Formula & Case & Method & Remark & Gallium-71 quadrupolar coupling C_Q [MHz] \\
\hline
amorphous GaZnO_x (Ga/Zn = 5/1) & Ga atom (bonded to 4 O at 1.82 to 1.91 Å) (the lower in coupling of 2 such), defect-free, melt-quenched sample 3 & r2SCAN with semicore states & such values missed their lab check; a learned potential made the glass & 19.1 \\
amorphous InGaO_x (In/Ga = 1/2) & Ga atom (bonded to 5 O at 1.89 to 2.10 Å), defect-free, melt-quenched sample 8 & r2SCAN with semicore states & such values missed their lab check; a learned potential made the glass & 24.2 \\
amorphous In-Ga oxide (In:Ga = 1:5) & Ga atom (bonded to 4 O at 1.80 to 1.89 Å), defect-free, quenched sample 3 & LAK on r2SCAN geometries & such values missed their lab check; a learned potential made the glass & 17.7 \\